DFT results

- wurtzite GaN, N–Fe defect pair (Nᵢ–Fe_Ga), charge 0, spin 2, about Cs symmetry, nucleus: N with 1 N at 1.31 Å, 1 Fe at 1.77 Å and 1 Ga at 1.86 Å, part of the defect, 1.77 Å from the atom with the most spin: HSE06 net p spin on the atom (in its PAW sphere) 0.089 electrons
- polar orthorhombic (Pca21) HfO₂ with La on 6.25% of the cation sites and compensating vacancies on 1.56% of the O sites, (001) film at -1% biaxial strain, one quasi-random Hf30La2O63 cell, lowest unconstrained path found for polarization reversal in 32 formula units: r2SCAN+rVV10 (remark: not checked against measurements) switching barrier 39.5 meV per formula unit
- Si₀.₅Ge₀.₅(100)(2×1) with one H at each end of every dimer, after taking up 4.9 × 10¹⁴ HF/cm², recoil ejection of H from the surface, kick along the outward normal to the H atom, which has 1 H-Ge bond to the surface and lies 0.91 Å below the highest atom, 1.22 nm² cell at 0 K: r2SCAN molecular dynamics (remark: not checked against measurements; from the kinematics of one elastic head-on hit from behind, so not a sputtering threshold) minimum He ion energy to give the threshold recoil 5.86 eV, minimum Ne ion energy to give the threshold recoil 20.8 eV, minimum Ar ion energy to give the threshold recoil 39.2 eV, minimum Kr ion energy to give the threshold recoil 80.2 eV, minimum Xe ion energy to give the threshold recoil 125 eV, minimum electron energy to give the threshold recoil 1.73 keV
- hydroxylated α-cristobalite SiO₂(101) (single silanols, 4.9 OH/nm²), band of the O-H stretch of OH bonded to Ru and Si (one mode per cell) at the reacting site before the step O-Ru(EtCp)* + N2H4 → O-Ru(NHNH2)* + EtCpH (earlier: Ru(EtCp)(dmpd) binds at O-H and loses dmpd as Hdmpd; dmpd = 2,4-dimethylpentadienyl), 1.6 nm² cell: r2SCAN+rVV10 mean length of the stretching bonds 0.963 Å, Cartesian force constant between the bond's two atoms (along the bond) 48.8 eV/Å²
- MgO (Fm-3m), N on O's site next to Ti on Mg's site, charge +2, spin 1/2, about C2v symmetry: HSE06 net spin on all the Mg atoms 0.04 electrons, net spin on all the N atoms 0.76 electrons, net spin on all the O atoms 0.22 electrons, net spin on all the Ti atoms -0.02 electrons
- dissociation of adsorbed Ta(CH₃)₃Cl₂ into Ta(CH₂)(CH₃)₂Cl₂* and H* on Si-terminated TaSi₂(101̄2) bearing 3.9 N(CH₃)₂ per nm², 1.53 nm² cell: harmonic transition-state theory on r2SCAN+rVV10//rev-vdW-DF2 (remark: the same calculation in rev-vdW-DF2 missed its lab check on clean surfaces' barriers; the surface itself rearranges; the layer rearranges into a higher form than its reference, and a lower one may exist; getting through the layer probably has a higher barrier; may be too fast, as any rise to the separated fragments isn't counted) log10 of the forward rate constant in s⁻¹ (200 °C) -8.8, log10 of the forward rate constant in s⁻¹ (300 °C) -5.9, log10 of the forward rate constant in s⁻¹ (400 °C) -3.8, log10 of the reaction probability per collision from the gas (300 °C, if the layer doesn't block it) -18.7
- hexagonal InN (P6₃mc, No. 186), wurtzite structure, in tension along [0001], other stresses relaxed: r2SCAN volume change (at 20% tensile strain) 15.7 %
- the reaction RuF5* → RuF4* + F* on Ru(0001) precovered with 7.9 CO per nm², 1.02 nm² cell: harmonic transition-state theory on rev-vdW-DF2 (remark: this method missed its lab check on clean surfaces' barriers; may be too fast, as any rise to the separated fragments isn't counted) log10 of the forward rate constant in s⁻¹ (200 °C) 11.3, log10 of the forward rate constant in s⁻¹ (300 °C) 11.7, log10 of the forward rate constant in s⁻¹ (400 °C) 11.9, log10 of the reaction probability per collision from the gas (300 °C, if the layer doesn't block it) 0.0
- pristine AlN (101̄0) facet, surface N atom (bonded to H and 3 Al; level with the adsorbate-free surface's top heavy atom) beside reacted AsH3 (split into AsH2 (on Al) and H (on N)), coverage 1.08 per nm²: HSE06 ΔSCF on r2SCAN+rVV10 geometries (remark: its lab check passed, but had no case like this; other products may be lower) core-level N 1s binding energy (from the vacuum level of the adsorbate-free surface, calibrated to one measured line) 402.82 eV, core-level N 1s binding-energy shift (relative to the substrate's own line) 1.70 eV
- orthorhombic HfO₂ (Pca2₁, No. 29), Co-for-Hf substitution (Co_Hf): r2SCAN with HSE06 band edges (remark: this method missed its lab check on levels) zero phonon line (electron capture at charge -1) 3.81 eV, relaxation energy (electron capture at charge -1) 1.10 eV, mean phonon energy (electron capture at charge -1) 64 meV, lower bound on the Huang Rhys factor (electron capture at charge -1) 17.2, classical barrier to nonradiative capture (electron capture at charge -1) 1.66 eV, emission width at 300 K (electron capture at charge -1) 0.68 eV
- short-circuited Zr(0001)/ZrO₂(001)/Zr(0001) capacitor with a polar Pca2_1 film, 8 cation planes thick, hcp Zr strained to fit the film, abrupt single-domain model, polarization counted from cubic fluorite: PBEsol on r2SCAN+rVV10 geometries (remark: not checked against measurements; the electrode is strained by up to 6.2%; an electrode reconstructed) out-of-plane electric field in the film (negative if it opposes the polarization) -0.8 MV/cm
- indium zinc oxide (amorphous, 1 In per 3 Zn), O atom (bonded to 1 In and 3 Zn; 3.44 Å from the defect) at an O vacancy holding two H (charge +2; as one H on metal and a hydroxyl; the missing O was bonded to 1 In and 3 Zn; nearest metals In at 1.9 Å, Zn at 2.2 Å, Zn at 2.2 Å, Zn at 2.3 Å and In at 3.3 Å): r2SCAN (remark: not checked against measurements; a learned potential made the glass; without the cell's charged background, about 0.2 eV higher per unit of positive charge; with the core hole its sign may differ) initial-state O 1s binding-energy shift (relative to its element's mean in the defect-free film) 0.17 eV, initial-state O 1s binding-energy shift (relative to the same atom without the defect) 0.35 eV